hybrid DFT (HSE06) gives tetragonal ScCuTe2 (space group P-421m) a calculated band gap of 1.00 eV.